1. FeCoB2 (Pmc2_1, #26): LDA (remark: doubtful: it includes the strain energy of another functional's geometry) FeB–CoB mixing energy (Pnma endmembers as reference) 17.43 meV atom⁻¹